When a freestanding (100)-oriented monoclinic Hf₀.₅Zr₀.₅O₂ (P21/c) thin film with a thickness of 6 cation layers (hafnium and zirconium occupying alternate planes, 1 HF added to each face of the 27 Å² cell) is calculated with r2SCAN+rVV10 (remark: not checked against measurements), the surface energy per unit area (mean of both faces, relative to the crystal and free HF at 0 K) is 0.63 J/m^2, the energy measured from the monoclinic (P21/c) bulk and a reservoir of free HF at 0 K is 180.5 meV per cation and the total-energy change on adsorption per HF added to the pristine slab (negative if stabilizing) is -2.452 eV. When a free-standing (112) film of 8 cation layers cut from tetragonal (P42/nmc) HfO2 (indexed on a 3.6 × 3.6 × 5.2 Å cell, with 1 × (O replaced by NH) on each face per 36 Å² cell) is calculated with LDA on r2SCAN+rVV10 geometries (remark: not checked against measurements; it may have no barrier to the lower form; only metastable), the surface energy per unit area (mean of both faces, relative to the crystal and free NH3 and H2O at 0 K) is 2.32 J/m^2, the E_form referenced to monoclinic P21/c bulk and free molecular NH₃ and H₂O at 0 K is 773.8 meV per cation and the ΔE_rxn of the bare slab with NH₃, evolving H₂O, per O exchanged for NH (negative if exothermic) is 0.933 eV. We ran LDA on r2SCAN+rVV10 geometries on a free-standing (100) film of 6 cation layers cut from polar orthorhombic (Pca21) ZrO2 (polar axis c, with 2 HF taken up on each face per 26 Å² cell) (remark: not checked against measurements) and found that its surface energy per unit area (mean of both faces, relative to the crystal and free HF at 0 K) is -1.04 J/m^2, its energy measured from the monoclinic (P21/c) bulk and a reservoir of free HF at 0 K is -237.5 meV per cation, its energy of the parent bulk crystal relative to the bulk monoclinic (P21/c) phase is 40.1 meV per cation and its total-energy change on adsorption per HF added to the pristine slab (negative if stabilizing) is -2.228 eV.